otherwise H-covered 4H-SiC(000-1) with bilayer steps, reaction SiH3* → SiH2* + H* (decomposition of an adsorbed fragment; the group's H moves to a surface Si atom that is two bonds from its site) at two neighbouring atoms of a step's edge (Si-SiH3 and bare Si), 2.62 nm² cell; r²SCAN+rVV10; length of the new H-Si bond in the product 1.50 Å
Si0.5Ge0.5(001)-(2×1) at the Si in-plane lattice parameter (ε = −2.0%), otherwise clean, reaction SiH2* → SiH* + H* (decomposition of an adsorbed fragment; the group's H moves to a surface Si atom that is two bonds from its site) bridging the two atoms of one dimer (Si and Si), periodic surface cell, 2.36 nm²; r²SCAN+rVV10 (remark: one random arrangement of the alloy); length of the new H-Si bond in the product 1.49 Å
OH-terminated amorphous SiO2 (4.1 OH nm⁻²), reaction C6H4N3* + H2 → benzotriazole + H* at a full inhibitor layer of benzotriazole (bound by benzotriazole + OH* → C6H4N3* + H2O; 2.1 per nm²), simulation cell cross-section 1.45 nm²; r²SCAN+rVV10 (remark: one patch of a glass that a learned potential made; the slab has a lower form); length of the new H-Si bond in the product 1.46 Å
otherwise clean Si(001)-2×1, strained by −1.5% in its plane, reaction SiH2* → SiH* + H* (decomposition of an adsorbed fragment; the group's H moves to a surface Si atom that is bonded to its site) bridging neighbouring atoms of two dimers in one row (Si and Si), 2.29 nm² cell; r²SCAN+rVV10 (remark: a state with two lone dangling bonds may have a lower, spin-polarized form; its electronic state is in doubt); length of the new H-Si bond in the product 1.49 Å
otherwise pristine Si(001)-2×1 surface except for one P atom located just underneath the site, reaction GeH3* → GeH2* + H* (decomposition of an adsorbed fragment; the group's H moves to a surface Si atom that is three or more bonds from its site, and its Ge atom bonds to a surface Si atom that is two bonds from its site) at the two atoms of one dimer (Si-GeH3 and Si-H), periodic surface cell, 2.36 nm²; r²SCAN+rVV10 (remark: a bare dimer is flat rather than buckled in some state); length of the new H-Si bond in the product 1.49 Å; length of the new Ge-Si bond in the product 2.45 Å